DFT results

formula; symmetry; case; functional; result
monoclinic Sc3ZrO; Cm; (001)-oriented surface; r²SCAN; surface energy 1.51 J/m2
orthorhombic Na2Pb; Cmcm; -; r²SCAN; magnetic moment 0.00 μB/atom
Na2MgSc2Te5; P3m1; temperature: 300; Boltzmann equation in r2SCAN+rVV10; "mean lattice thermal conductivity at 300 K by the Boltzmann equation in r2SCAN 1.67 W/(m K); lattice thermal conductivity in its worst direction at 300 K by the Boltzmann equation in r2SCAN 0.65 W/(m K); ratio of the best direction's lattice thermal conductivity to the worst's at 300 K by the Boltzmann equation in r2SCAN 3.36; mean width of the phonons, as a share of their frequency, at 300 K by the Boltzmann equation in r2SCAN 2.80 %; share of the lattice thermal conductivity that is tunnelling between modes at 300 K by the Boltzmann equation in r2SCAN 8.00 %"
hexagonal TiNbSn2; P6/mmm; -; r²SCAN; "density 6.81 g/cm³; energy above competing phases 69 meV/atom; cohesive energy 4.61 eV/atom; states at Fermi level 0.50 per eV per atom"
Mn2Zr5O12; P-1; -; r2SCAN+U; bulk modulus 173 GPa
tetragonal Sr5La2Sc2Ti4V2Sb2O17; I4/mmm; -; r²SCAN; bulk modulus 127 GPa
triclinic Bi2GaSnTe6; P-1; -; r2SCAN+rVV10; magnetic moment 0.00 μB/atom
orthorhombic MnSi2; Fddd; -; r2SCAN+rVV10; "largest atomic moment 1.52 μB; magnetisation 0.00 T; size of the spin polarisation at Fermi level 0.00 %; lead of parallel spins over the best other order -9.7 meV per magnetic atom"
orthorhombic MnAl3Ge; Pmm2; -; r²SCAN; "largest atomic moment 3.20 μB; magnetisation 0.00 T; size of the spin polarisation at Fermi level 12 %; lead of parallel spins over the best other order -10 meV per magnetic atom"
tetragonal Mg4VO5; I4/m; -; r2SCAN+U; magnetic moment 0.00 μB/atom
trigonal GaHfSbO6; P321; -; r2SCAN+rVV10; volume 11.0 Å³/atom
hexagonal LiBaP; P63/mmc; -; HSEsol; "theoretical least direct gap 1.58 eV; theoretical band gap with spin-orbit coupling 1.53 eV; density 3.91 g/cm³; energy above competing phases -41 meV/atom"